Computed values

Compound; Space group; Functional; Remark; Highest zone-center phonon [cm⁻¹]
AlB2-type MnB2; -; r²SCAN; without LO-TO splitting; 876
Mg8Rh4B; Fd-3m; r²SCAN; without LO-TO splitting; 552
monoclinic La2Se3; P21/m; r2SCAN+rVV10; without LO-TO splitting; 204
rhombohedral Ti2SnP3O12; R-3c; r2SCAN+U; "has imaginary modes; without LO-TO splitting"; 1059
triclinic AlGaMgTe2Se2; P1; r2SCAN+rVV10; without LO-TO splitting; 349
monoclinic Cs3BP2; C2/c; r2SCAN+rVV10; without LO-TO splitting; 1138
Tb3InN; Pm-3m; r²SCAN; without LO-TO splitting; 399
Gd3Lu5O12; P1; r²SCAN; without LO-TO splitting; 600
cubic VZrF6; Fm-3m; r2SCAN+U; without LO-TO splitting; 632
monoclinic CuCaP2O7; P21/c; r²SCAN; without LO-TO splitting; 1200
rhombohedral Ba2SrP2O8; R-3m; r²SCAN; without LO-TO splitting; 1069
Na2AuAs; Cmcm; r²SCAN; without LO-TO splitting; 232